We ran DFT-r2SCAN on Ca2CuSi3Zn4 (P-4m2, no. 115) (remark: metallic, and in good metals electrons carry most of the heat) and found that its bulk/shear modulus ratio is 2.03, its speed of longitudinal sound waves is 5.32 km s⁻¹, its transverse sound velocity is 2.90 km s⁻¹, its average acoustic velocity is 3.24 km s⁻¹, its T_Debye is 372 K and its κ_min is 0.92 W/mK. When C18H33N3O5 (P1) is calculated with r²SCAN+SOC, the SOC-induced valence-band spin splitting is 0.00 meV and the spin splitting of the conduction band is 0.00 meV. When V4AuSiC2 (P-6m2) is calculated with DFT-r2SCAN, the small-sphere absorption in water over the 400–700 nm range is 16 μm²/μm³ and the small-sphere absorption in water over the 700–1350 nm range is 3.8 μm²/μm³. When PTiV2 (Cmcm, no. 63) is calculated with DFT-r2SCAN, the CIELAB lightness L* is 78, the CIE 1976 a* coordinate is 0.00, the CIELAB b* (+ yellow, − blue) is 2 and the CIE 1976 a,b chroma is 2. When BaBi4In3 (C2/m, no. 12) is calculated with r²SCAN+rVV10, the band center ε_6s − EF of occupied Bi states is -10.73 eV, the Bi 6p electron count per atom (filled states) is 3.3 and the band center ε_6p − EF of occupied Bi states is -2.55 eV. When ZrPt2Cu2 (C2/m) is calculated with DFT-r2SCAN, the orbital-resolved DOS at EF for Zr 4d (eV⁻¹ per Zr atom) is 0.73, the orbital-resolved DOS at EF for Pt 5d (eV⁻¹ per Pt atom) is 0.29 and the orbital-resolved DOS at EF for Cu 3d (eV⁻¹ per Cu atom) is 0.10. We ran r²SCAN+U on Br6CoCu4F (Cm, no. 8) and found that its F 2p electron count per atom (filled states) is 5.7 and its band center ε_2p − EF of occupied F states is -5.92 eV. We ran DFT-r2SCAN on CaGe2Pd7 (I4/mmm, no. 139) and found that its elastic modulus c11 is 180 GPa, its elastic modulus c12 is 124 GPa, its elastic modulus c13 is 101 GPa, its elastic modulus c33 is 183 GPa, its elastic modulus c44 is 34.1 GPa and its elastic modulus c66 is 69.2 GPa. When CdCuF6Tl2 (I4/mmm, no. 139) is calculated with DFT-r2SCAN, the total magnetic moment per atom is 0.00 μ_B/atom. When CsInMnTe3 (C2/c, no. 15) is calculated with DFT-r2SCAN, the antiferromagnetic-to-paramagnetic transition temperature is 94 K, the mean-field critical temperature is 230 K, the Curie–Weiss temperature is -241 K, the bandwidth of the spin-wave dispersion is 24 meV, the speed of the fastest magnons is 11 km s⁻¹ and the minimum spin-wave velocity is 0.07 km s⁻¹. When AuRhZr6 (Pm-3, no. 200) is calculated with DFT-r2SCAN, the Re(ε) at 633 nm is -11 and the imaginary dielectric function ε2(633 nm) is 30. We ran r²SCAN+rVV10 on Bi2Pb3Se6 (R-3m, no. 166) and found that its Vzz(Bi) is 0.39 ×10²¹ V/m², its EFG asymmetry (Bi) is 0.00, its magnitude of CQ(Bi) is 4.02 MHz and its highest-frequency Bi NQR line is 0.669 MHz.